formula & space group & system & theory & remark & result \\
\hline
SrBiS2F & - & two-dimensional crystal & LAK & - & computed minimum direct band gap 1.399 eV \\
PdPtS2 & R3m & - & optB88-vdW & without LO-TO splitting & highest optical phonon frequency at Γ 297 cm^-1 \\
cubic Ag2O & Pn-3m & (001) biaxial strain, ε = -1.6% & DFT (LDA) & - & E_strain -0.059 meV/atom; ⟨σ∥⟩ (tension positive) -0.001 GPa \\
Cs2PbSnBr6 & Fm-3m & +1.6% uniaxial strain along [001] & HSE06@PBE & - & computed VBM–CBM gap 1.5 eV \\
Sn3S2Se4 & C2/m & (100) biaxial strain, ε = +1.5% & PBE+D3(BJ) & - & computed minimum direct band gap 0.642 eV \\
PbHgSe2 & R3m & - & PBE+D3 & - & C13 15.57 GPa; C33 27.77 GPa; C44 0.92 GPa; νH 0.421 \\
Pb5CdTe6 & C2/m & - & DFT-PBEsol & - & average volume per atom 32 Å³/atom \\
SrC2N2S2 & C2/c & -1.6% uniaxial strain along [010] & DFT-PBE & - & E_strain 0.382 meV/atom; σ_uniaxial (tensile > 0) -0.384 GPa \\
H2CdGeO4 & Pm & -3% biaxial strain in the (001) plane, other dimensions held & PBE+D3(BJ) & - & hole eff. mass (directional harmonic avg.) 1.443 m_e \\
GaHF2 & P4/mmm & lattice parameters set to ScHF2 values & PBE0 & - & computed VBM–CBM gap 1.8 eV \\
In3BP2As2 & Pmm2 & - & DFT-PBEsol & - & bulk modulus K 70 GPa \\
AuCl & - & sheet, -0.5% biaxial strain in its plane & DFT-HSE06 & - & electron affinity 3.1 eV \\
WC-type NbN & - & lattice parameters set to WN values & DFT-PBE & - & mean nearest-neighbour (NN) spacing 2.202 Å; average Nb-site bond length (6 nearest neighbors) 2.202 Å \\
InAl2P2As & Imm2 & - & DFT-PBEsol & - & bulk modulus K 75 GPa \\
Re3P2S3 & P-62m & - & DFT-PBEsol & - & a-axis length 6.902 Å; c-axis lattice parameter 2.847 Å; density 10.13 g/cm3; mean nearest-neighbour (NN) spacing 2.353 Å \\
FeS2 & Pnnm & lattice parameters set to FeSe2 values & DFT-r2SCAN & - & lowest optical-branch frequency at the BZ center (negative for an imaginary mode) 157.2 cm^-1 \\